Calculated properties

Boltzmann equation in r2SCAN predicts that Cu2BeGeS4 (space group I-42m, no. 121) has a share of the lattice thermal conductivity that is tunnelling between modes at 300 K by the Boltzmann equation in r2SCAN of 1.60 %, a ratio of the best direction's lattice thermal conductivity to the worst's at 300 K by the Boltzmann equation in r2SCAN of 1.09, a lattice thermal conductivity in its worst direction at 300 K by the Boltzmann equation in r2SCAN of 8.74 W/(m K), a mean width of the phonons, as a share of their frequency, at 300 K by the Boltzmann equation in r2SCAN of 2.06 % and a mean lattice thermal conductivity at 300 K by the Boltzmann equation in r2SCAN of 9.28 W/(m K).

Boltzmann equation in r2SCAN predicts that Ba3Sn2O7 (space group I4/mmm) has a share of the lattice thermal conductivity that is tunnelling between modes at 300 K by the Boltzmann equation in r2SCAN of 5.42 %, a ratio of the best direction's lattice thermal conductivity to the worst's at 300 K by the Boltzmann equation in r2SCAN of 1.88, a lattice thermal conductivity in r2SCAN at 300 K in the worst direction of 3.35 W/(m K), a mean width of the phonons, as a share of their frequency, at 300 K by the Boltzmann equation in r2SCAN of 2.35 % and a mean lattice thermal conductivity at 300 K by the Boltzmann equation in r2SCAN of 5.32 W/(m K).

Boltzmann equation in r2SCAN+rVV10 gives KSnAs (space group P63mc, no. 186) a share of the lattice thermal conductivity that is tunnelling between modes at 300 K by the Boltzmann equation in r2SCAN of 2.04 %, a ratio of the best direction's lattice thermal conductivity to the worst's at 300 K by the Boltzmann equation in r2SCAN of 1.84, a lattice thermal conductivity in its worst direction at 300 K by the Boltzmann equation in r2SCAN of 2.19 W/(m K), a mean width of the phonons, as a share of their frequency, at 300 K by the Boltzmann equation in r2SCAN of 1.51 %, a mean lattice thermal conductivity at 300 K by the Boltzmann equation in r2SCAN of 3.42 W/(m K) and a mean lattice thermal conductivity in r2SCAN with dispersion forces at 300 K in grains of 20 nm of 1.47 W/(m K).

Boltzmann equation in r2SCAN+rVV10 gives Zn4Se3S (space group R3m, no. 160) a share of the lattice thermal conductivity that is tunnelling between modes at 300 K by the Boltzmann equation in r2SCAN of 2.00 %, a ratio of the best direction's lattice thermal conductivity to the worst's at 300 K by the Boltzmann equation in r2SCAN of 1.11, a lattice thermal conductivity in its worst direction at 300 K by the Boltzmann equation in r2SCAN of 15.27 W/(m K), a mean width of the phonons, as a share of their frequency, at 300 K by the Boltzmann equation in r2SCAN of 1.40 % and a mean lattice thermal conductivity in r2SCAN with dispersion forces at 300 K of 16.4 W/(m K).

Boltzmann equation in r2SCAN+rVV10 predicts that Hg2ZnSe2S (space group Cmc21, no. 36) has a share of the lattice thermal conductivity that is tunnelling between modes at 300 K by the Boltzmann equation in r2SCAN of 20.12 %, a ratio of the best direction's lattice thermal conductivity to the worst's at 300 K by the Boltzmann equation in r2SCAN of 1.45, a lattice thermal conductivity in its worst direction at 300 K by the Boltzmann equation in r2SCAN of 0.40 W/(m K), a mean width of the phonons, as a share of their frequency, at 300 K by the Boltzmann equation in r2SCAN of 6.66 % and a mean lattice thermal conductivity at 300 K by the Boltzmann equation in r2SCAN of 0.47 W/(m K).

Boltzmann equation in r2SCAN predicts that chalcopyrite silver aluminum telluride has a share of the lattice thermal conductivity that is tunnelling between modes at 300 K by the Boltzmann equation in r2SCAN of 5.00 %, a ratio of the best direction's lattice thermal conductivity to the worst's at 300 K by the Boltzmann equation in r2SCAN of 1.05, a lattice thermal conductivity in r2SCAN at 300 K in the worst direction of 2.00 W/(m K), a mean width of the phonons, as a share of their frequency, at 300 K by the Boltzmann equation in r2SCAN of 2.60 % and a mean lattice thermal conductivity at 300 K by the Boltzmann equation in r2SCAN of 1.64 W/(m K).

Boltzmann equation in r2SCAN+rVV10 gives Al2SbP (space group I-42d, no. 122) a share of the lattice thermal conductivity that is tunnelling between modes at 300 K by the Boltzmann equation in r2SCAN of 0.00 %, a ratio of the best direction's lattice thermal conductivity to the worst's at 300 K by the Boltzmann equation in r2SCAN of 1.08, a lattice thermal conductivity in its worst direction at 300 K by the Boltzmann equation in r2SCAN of 30.23 W/(m K), a mean width of the phonons, as a share of their frequency, at 300 K by the Boltzmann equation in r2SCAN of 0.40 % and a mean lattice thermal conductivity at 300 K by the Boltzmann equation in r2SCAN of 31.93 W/(m K).

Boltzmann equation in r2SCAN predicts that Zn2AlO2N (space group Cmc21, no. 36) has a share of the lattice thermal conductivity that is tunnelling between modes at 300 K by the Boltzmann equation in r2SCAN of 0.74 %, a ratio of the best direction's lattice thermal conductivity to the worst's at 300 K by the Boltzmann equation in r2SCAN of 1.13, a lattice thermal conductivity in r2SCAN at 300 K in the worst direction of 23.6 W/(m K), a mean width of the phonons, as a share of their frequency, at 300 K by the Boltzmann equation in r2SCAN of 1.00 % and a mean lattice thermal conductivity at 300 K by the Boltzmann equation in r2SCAN of 25.53 W/(m K).

Boltzmann equation in r2SCAN predicts that La6MoO12 (space group R-3, no. 148) has a share of the lattice thermal conductivity that is tunnelling between modes at 300 K by the Boltzmann equation in r2SCAN of 14.76 %, a ratio of the best direction's lattice thermal conductivity to the worst's at 300 K by the Boltzmann equation in r2SCAN of 1.29, a lattice thermal conductivity in its worst direction at 300 K by the Boltzmann equation in r2SCAN of 2.71 W/(m K), a mean width of the phonons, as a share of their frequency, in r2SCAN at 300 K of 3.3 % and a mean lattice thermal conductivity in r2SCAN at 300 K of 2.97 W/(m K).

Boltzmann equation in r2SCAN gives CaGd4O7 (space group P-1, no. 2) a share of the lattice thermal conductivity that is tunnelling between modes at 300 K by the Boltzmann equation in r2SCAN of 20.95 % and a mean width of the phonons, as a share of their frequency, in r2SCAN at 300 K of 2.7 %.

Boltzmann equation in r2SCAN gives Y3SbO7 (space group Cmcm, no. 63) a share of the lattice thermal conductivity that is tunnelling between modes at 300 K by the Boltzmann equation in r2SCAN of 27.00 %, a ratio of the best direction's lattice thermal conductivity to the worst's at 300 K by the Boltzmann equation in r2SCAN of 1.70, a lattice thermal conductivity in its worst direction at 300 K by the Boltzmann equation in r2SCAN of 1.83 W/(m K), a mean width of the phonons, as a share of their frequency, at 300 K by the Boltzmann equation in r2SCAN of 7.60 % and a mean lattice thermal conductivity in r2SCAN at 300 K of 2.3 W/(m K).

Boltzmann equation in r2SCAN gives Y2GaTe (space group Cmcm, no. 63) a share of the lattice thermal conductivity that is tunnelling between modes at 300 K by the Boltzmann equation in r2SCAN of 1.95 % and a mean width of the phonons, as a share of their frequency, at 300 K by the Boltzmann equation in r2SCAN of 0.73 %.

Boltzmann equation in r2SCAN+rVV10 predicts that PtSe2 (platinum diselenide) (space group P-3m1, no. 164) (remark: relaxed again to a c axis 10% shorter than its try's) has a share of the lattice thermal conductivity that is tunnelling between modes at 300 K by the Boltzmann equation in r2SCAN of 0.19 % and a mean width of the phonons, as a share of their frequency, at 300 K by the Boltzmann equation in r2SCAN of 0.30 %.

Boltzmann equation in r2SCAN gives Cu2S (copper(I) sulfide) (space group P43212, no. 96) a share of the lattice thermal conductivity that is tunnelling between modes at 300 K by the Boltzmann equation in r2SCAN of 20.67 %, a ratio of the best direction's lattice thermal conductivity to the worst's at 300 K by the Boltzmann equation in r2SCAN of 1.34, a lattice thermal conductivity in its worst direction at 300 K by the Boltzmann equation in r2SCAN of 0.89 W/(m K), a mean width of the phonons, as a share of their frequency, at 300 K by the Boltzmann equation in r2SCAN of 6.34 % and a mean lattice thermal conductivity at 300 K by the Boltzmann equation in r2SCAN of 1.09 W/(m K). As measured, Cu2S (phase not stated) has a thermal conductivity of 0.00418 W/(cm K) (293.2 K).

Boltzmann equation in r2SCAN+rVV10 predicts that GeSb2Se4 (space group R3m, no. 160) has a share of the lattice thermal conductivity that is tunnelling between modes at 300 K by the Boltzmann equation in r2SCAN of 19.11 %, a mean width of the phonons, as a share of their frequency, at 300 K by the Boltzmann equation in r2SCAN of 5.54 % and a mean lattice thermal conductivity in r2SCAN with dispersion forces at 300 K of 1.34 W/(m K).

Boltzmann equation in r2SCAN gives kesterite-type Ag2ZnGeS4 a share of the lattice thermal conductivity that is tunnelling between modes at 300 K by the Boltzmann equation in r2SCAN of 16.10 %, a ratio of the lattice thermal conductivity in r2SCAN at 300 K in the best direction to that in the worst of 1.22, a lattice thermal conductivity in r2SCAN at 300 K in the worst direction of 0.66 W/(m K), a mean width of the phonons, as a share of their frequency, in r2SCAN at 300 K of 4.2 % and a mean lattice thermal conductivity at 300 K by the Boltzmann equation in r2SCAN of 0.76 W/(m K).

Boltzmann equation in r2SCAN gives BaGa2As2 (space group P21/c) a share of the lattice thermal conductivity that is tunnelling between modes at 300 K by the Boltzmann equation in r2SCAN of 6.84 %, a ratio of the lattice thermal conductivity in r2SCAN at 300 K in the best direction to that in the worst of 1.45, a lattice thermal conductivity in r2SCAN at 300 K in the worst direction of 1.76 W/(m K), a mean width of the phonons, as a share of their frequency, in r2SCAN at 300 K of 1.5 % and a mean lattice thermal conductivity at 300 K by the Boltzmann equation in r2SCAN of 2.12 W/(m K).

Boltzmann equation in r2SCAN predicts that layered lithium niobite has a share of the lattice thermal conductivity that is tunnelling between modes at 300 K by the Boltzmann equation in r2SCAN of 0.75 %, a ratio of the lattice thermal conductivity in r2SCAN at 300 K in the best direction to that in the worst of 5.21, a lattice thermal conductivity in r2SCAN at 300 K in the worst direction of 5.34 W/(m K), a mean width of the phonons, as a share of their frequency, in r2SCAN at 300 K of 1.5 % and a mean lattice thermal conductivity at 300 K by the Boltzmann equation in r2SCAN of 20.33 W/(m K).

Boltzmann equation in r2SCAN+rVV10 gives MgHgCd2Te4 (space group I-42m, no. 121) a share of the lattice thermal conductivity that is tunnelling between modes at 300 K by the Boltzmann equation in r2SCAN of 6.16 %, a ratio of the best direction's lattice thermal conductivity to the worst's at 300 K by the Boltzmann equation in r2SCAN of 1.05, a lattice thermal conductivity in its worst direction at 300 K by the Boltzmann equation in r2SCAN of 1.26 W/(m K), a mean width of the phonons, as a share of their frequency, at 300 K by the Boltzmann equation in r2SCAN of 3.32 % and a mean lattice thermal conductivity at 300 K by the Boltzmann equation in r2SCAN of 1.30 W/(m K).

Boltzmann equation in r2SCAN+rVV10 predicts that FeIn2S4 (space group P-3m1) has a share of the lattice thermal conductivity that is tunnelling between modes at 300 K by the Boltzmann equation in r2SCAN of 2.82 % and a mean width of the phonons, as a share of their frequency, in r2SCAN with dispersion forces at 300 K of 2.9 %.

Boltzmann equation in r2SCAN predicts that BaTi4O9 (space group Pmmn) has a share of the lattice thermal conductivity that is tunnelling between modes at 300 K by the Boltzmann equation in r2SCAN of 29.36 %, a ratio of the lattice thermal conductivity in r2SCAN at 300 K in the best direction to that in the worst of 2.17, a lattice thermal conductivity in r2SCAN at 300 K in the worst direction of 1.62 W/(m K), a mean width of the phonons, as a share of their frequency, in r2SCAN at 300 K of 4.2 % and a mean lattice thermal conductivity at 300 K by the Boltzmann equation in r2SCAN of 2.36 W/(m K). As measured, it has a thermal conductivity of 0.02 W/(cm K), or 2 W/(m K) (ceramic, 298 K).

Boltzmann equation in r2SCAN gives TmCrB4 (space group Pbam, no. 55) a share of the lattice thermal conductivity that is tunnelling between modes at 300 K by the Boltzmann equation in r2SCAN of 0.60 % and a mean width of the phonons, as a share of their frequency, at 300 K by the Boltzmann equation in r2SCAN of 0.34 %.

Boltzmann equation in r2SCAN+rVV10 gives ZnInAsTe (space group R3m) a share of the lattice thermal conductivity that is tunnelling between modes at 300 K by the Boltzmann equation in r2SCAN of 0.59 %, a ratio of the best direction's lattice thermal conductivity to the worst's at 300 K by the Boltzmann equation in r2SCAN of 1.24, a lattice thermal conductivity in its worst direction at 300 K by the Boltzmann equation in r2SCAN of 10.56 W/(m K), a mean width of the phonons, as a share of their frequency, at 300 K by the Boltzmann equation in r2SCAN of 1.57 % and a mean lattice thermal conductivity at 300 K by the Boltzmann equation in r2SCAN of 12.28 W/(m K).

Boltzmann equation in r2SCAN gives BaGe6N8 (space group Imm2, no. 44) a share of the lattice thermal conductivity that is tunnelling between modes at 300 K by the Boltzmann equation in r2SCAN of 2.66 %, a mean width of the phonons, as a share of their frequency, at 300 K by the Boltzmann equation in r2SCAN of 0.95 % and a mean lattice thermal conductivity in r2SCAN at 300 K of 10.3 W/(m K).

Boltzmann equation in r2SCAN gives Ba2SnSe3F2 (space group Pnma, no. 62) a share of the lattice thermal conductivity that is tunnelling between modes at 300 K by the Boltzmann equation in r2SCAN of 11.63 %, a ratio of the lattice thermal conductivity in r2SCAN at 300 K in the best direction to that in the worst of 1.45, a lattice thermal conductivity in r2SCAN at 300 K in the worst direction of 1.37 W/(m K), a mean width of the phonons, as a share of their frequency, in r2SCAN at 300 K of 2.2 % and a mean lattice thermal conductivity at 300 K by the Boltzmann equation in r2SCAN of 1.65 W/(m K).

Boltzmann equation in r2SCAN+rVV10 gives BiS2 (bismuth disulfide) (space group C2/m, no. 12) a share of the lattice thermal conductivity that is tunnelling between modes at 300 K by the Boltzmann equation in r2SCAN of 12.00 %, a ratio of the best direction's lattice thermal conductivity to the worst's at 300 K by the Boltzmann equation in r2SCAN of 3.52, a lattice thermal conductivity in r2SCAN with dispersion forces at 300 K in the worst direction of 0.72 W/(m K), a mean width of the phonons, as a share of their frequency, in r2SCAN with dispersion forces at 300 K of 4.2 % and a mean lattice thermal conductivity at 300 K by the Boltzmann equation in r2SCAN of 1.63 W/(m K).

Boltzmann equation in r2SCAN predicts that Cd4ZnSe5 (space group R3m, no. 160) has a share of the lattice thermal conductivity that is tunnelling between modes at 300 K by the Boltzmann equation in r2SCAN of 2.85 %, a ratio of the best direction's lattice thermal conductivity to the worst's at 300 K by the Boltzmann equation in r2SCAN of 1.00, a lattice thermal conductivity in its worst direction at 300 K by the Boltzmann equation in r2SCAN of 4.41 W/(m K), a mean width of the phonons, as a share of their frequency, at 300 K by the Boltzmann equation in r2SCAN of 2.54 % and a mean lattice thermal conductivity in r2SCAN at 300 K of 4.41 W/(m K).

Boltzmann equation in r2SCAN predicts that GaAlTe3 (space group Cc) has a share of the lattice thermal conductivity that is tunnelling between modes at 300 K by the Boltzmann equation in r2SCAN of 1.15 %, a ratio of the best direction's lattice thermal conductivity to the worst's at 300 K by the Boltzmann equation in r2SCAN of 1.51, a lattice thermal conductivity in its worst direction at 300 K by the Boltzmann equation in r2SCAN of 3.28 W/(m K), a mean width of the phonons, as a share of their frequency, in r2SCAN at 300 K of 0.9 % and a mean lattice thermal conductivity at 300 K by the Boltzmann equation in r2SCAN of 4.14 W/(m K).

Boltzmann equation in r2SCAN gives Sr3P2 (strontium phosphide) (space group I-42d, no. 122) a share of the lattice thermal conductivity that is tunnelling between modes at 300 K by the Boltzmann equation in r2SCAN of 26.03 %, a ratio of the best direction's lattice thermal conductivity to the worst's at 300 K by the Boltzmann equation in r2SCAN of 1.04, a lattice thermal conductivity in its worst direction at 300 K by the Boltzmann equation in r2SCAN of 1.17 W/(m K), a mean width of the phonons, as a share of their frequency, at 300 K by the Boltzmann equation in r2SCAN of 2.91 % and a mean lattice thermal conductivity at 300 K by the Boltzmann equation in r2SCAN of 1.18 W/(m K).

Boltzmann equation in r2SCAN gives Sr4PdO6 (space group R-3c, no. 167) a share of the lattice thermal conductivity that is tunnelling between modes at 300 K by the Boltzmann equation in r2SCAN of 10.39 %, a ratio of the lattice thermal conductivity in r2SCAN at 300 K in the best direction to that in the worst of 1.29, a lattice thermal conductivity in r2SCAN at 300 K in the worst direction of 3.45 W/(m K), a mean width of the phonons, as a share of their frequency, in r2SCAN at 300 K of 1.9 % and a mean lattice thermal conductivity at 300 K by the Boltzmann equation in r2SCAN of 3.79 W/(m K).

Boltzmann equation in r2SCAN+rVV10 gives chalcopyrite CuGaTe2 (space group I-42d) a share of the lattice thermal conductivity that is tunnelling between modes at 300 K by the Boltzmann equation in r2SCAN of 1.21 %, a ratio of the best direction's lattice thermal conductivity to the worst's at 300 K by the Boltzmann equation in r2SCAN of 1.00, a lattice thermal conductivity in its worst direction at 300 K by the Boltzmann equation in r2SCAN of 13.16 W/(m K), a mean width of the phonons, as a share of their frequency, at 300 K by the Boltzmann equation in r2SCAN of 0.98 % and a mean lattice thermal conductivity in r2SCAN with dispersion forces at 300 K of 13.17 W/(m K). Measurements on it find a thermal conductivity of 0.064 W/(cm K) (chalcopyrite).

Boltzmann equation in r2SCAN predicts that Mg3MoN4 (space group Pmn21) has a share of the lattice thermal conductivity that is tunnelling between modes at 300 K by the Boltzmann equation in r2SCAN of 1.00 %, a ratio of the best direction's lattice thermal conductivity to the worst's at 300 K by the Boltzmann equation in r2SCAN of 1.27, a lattice thermal conductivity in its worst direction at 300 K by the Boltzmann equation in r2SCAN of 34.03 W/(m K), a mean width of the phonons, as a share of their frequency, at 300 K by the Boltzmann equation in r2SCAN of 0.70 %, a mean lattice thermal conductivity at 300 K by the Boltzmann equation in r2SCAN of 39.49 W/(m K) and a mean lattice thermal conductivity in r2SCAN at 300 K in grains of 20 nm of 8.5 W/(m K).